First-principles data

Rb-Ca-Bi compound RbCaBi in P4/nmm
functional: DFT (r2SCAN)
D_calc: 4.30 g/cm3
formation energy with respect to competing phases: -105 meV per atom
atomization energy per atom: 2.60 eV per atom

β-NaCaAlF₆
functional: r2SCAN0
calculated Eg^dir: 10.94 eV
D_calc: 2.97 g/cm3
formation energy with respect to competing phases: -2 meV per atom

P₂O₂Cl₂F₂ in P1̄
functional: r2SCAN+D4
calculated band gap: 5.31 eV

Li7Lu3Cu2As6 in P31m, gap: HSE06, wavelength: 1064, thickness: 500
functional: an independent-particle absorption spectrum (r2SCAN, shifted to HSE06's gap)
calculated absorption onset relative to the band gap: 1.19 eV
variation of the optical absorption onset with polarisation: 0.02 eV
α at λ = 1064 nm: 0.00 per μm
photovoltaic efficiency limit for an absorber thickness of 500 nm: 4.7 %

K-Sr-Sn compound K₂SrSn₄ in P2₁/m
functional: DFT (r2SCAN)
enthalpy of formation: -0.46 eV per atom

MnTiF₆ (manganese titanium fluoride) in R3̄
functional: r2SCAN+U
volume: 13.9 Å³/atom

RaFe2Se4 in I4/m
functional: r2SCAN+rVV10
total magnetic moment per atom: 0.00 Bohr magnetons per atom

Ni₂PdSe₃ (nickel palladium selenide) in P6₃/mcm
functional: DFT (r2SCAN)
highest magnetic moment on any atom: 1.03 Bohr magnetons
spontaneous magnetization: 0.00 T
absolute value of the spin polarization at EF: 0.0 %
magnetic energy difference ΔE = E_other − EFM (lowest-energy other order): -115 meV per magnetic atom